Calculated properties

HfTiAs [Pnma, no. 62], (1 0 2) facet by r2SCAN → surface energy 2.0 J/m²
Ta5Mo [P4/mmm], (001) surface by r2SCAN+rVV10 → surface energy 3.1 J/m²
Y8MnNi8Bi7 [F-43m, no. 216], (1 1 2) facet by r2SCAN → surface energy 1.3 J/m²
In4GeS4 [Pa-3, no. 205], substitutional Mg impurity at the In site by the study of a defect (r2SCAN, along one configuration coordinate) → width of the defect's emission band at half its height, at 300 K 0.43 eV, defect's Huang-Rhys factor 27.0
ScHf5 [P-62m], (10-10) surface by r2SCAN (remark: on the ScHf side of (10−10), with the saddle 0.19 eV below the gas) → barrier to splitting gaseous H2 in r2SCAN 0 eV
Zn2AsN3 [Cmc21] by r2SCAN → volume 11 Å³ per atom
NaGdBr4 [P2/c, no. 13] by r2SCAN+rVV10 → magnetic moment 0.0 μB per atom
perovskite neodymium orthochromite, (1 2 1) facet by r2SCAN (remark: 4f levels left out) → semilocal electron affinity 2.81 eV, semilocal ionisation energy 5.29 eV
Sc3RhO6 [R-3, no. 148], substitutional Mg impurity at the Sc site by the study of a defect (r2SCAN, against HSE06's band edges, with one trapped carrier's self-interaction removed) → defect's formation energy in mid-gap, under the growth that favours it -0.31 eV, defect's formation energy in mid-gap on its cheapest site, under the growth that favours it -0.31 eV
zinc blende GeSi [F-43m, no. 216] by the study of doping limits (r2SCAN+rVV10, against HSE06's band edges) → n-type doping limit below the conduction-band bottom -0.64 eV, p-type doping limit above the valence-band top -1.51 eV
Sc2Zn2Al [Cmmm, no. 65] by r2SCAN → shear modulus 55 GPa, Young's modulus 135 GPa
Ni7Zn [Fm-3m, no. 225] by r2SCAN → shear modulus 93 GPa, Young's modulus 243 GPa
Ba4Sn11OsO16 [P1, no. 1], (0 1 0) facet by r2SCAN → surface energy 0.3 J/m²
Ga2GeTe [I-42d, no. 122], (1 1 0) facet by r2SCAN → surface energy 0.6 J/m²
Fe2Co21B6 [Fm-3m, no. 225], (1 1 1) facet by the study of adsorption in BEEF-vdW (on RPBE's structures) → spread of the adsorption energy of O over BEEF-vdW's ensemble 0.21 eV
Er2Ni2In [P4/mbm, no. 127] by r2SCAN → formation energy -0.6 eV per atom
Ca3Sn2O7 [Cmc21] by r2SCAN → flatness of the equilibrium shape 1.16, share of the equilibrium shape on its main form of face 36 %, mean surface energy of the equilibrium shape 1.20 J/m²
LaNi2PtB [Imma, no. 74] by r2SCAN → density 9.80 g/cm³, energy above competing phases 43 meV/atom, cohesive energy 5.69 eV/atom, states at Fermi level 0.51 per eV per atom
Th3IrTe2 [C2/m, no. 12] by RPBE → adsorption energy of H by RPBE -0.54 eV, adsorption energy of OH by RPBE -1.84 eV, adsorption energy of H less that of OH by RPBE 1.31 eV
tetragonal silicon(IV) sulfide [I-42d, no. 122] by r2SCAN → depth of the self-trapped hole's level 0.57 eV, hole self-trapping energy 0.04 eV
HfMnSb2 [P-3m1, no. 164], (01-11) facet by r2SCAN → adsorption energy of O by r2SCAN -0.156 eV
CaAcZn2 [Fm-3m, no. 225] by r2SCAN → formation energy -0.3 eV per atom
Ta2CuGa3 [P6_3/mmc, no. 194], (20-21) facet by r2SCAN → surface energy 1.8 J/m²
TaRh [P4/mmm, no. 123], (1 0 0) facet by r2SCAN → surface energy 2.8 J/m²